First-principles data

PBEsol on HSE06 geometries gives the H_{i}–Si_{Al} complex in α-aluminum(III) oxide (defect charge +1, electron spin 1/2, point symmetry ~C1) (remark: this charge is never the stable one) a total spin population on the Al atoms of 0.03 electrons, a total spin population on the H atoms of 0.61 electrons, a total spin population on the O atoms of 0.36 electrons and a total spin population on the Si atoms of 0.00 electrons.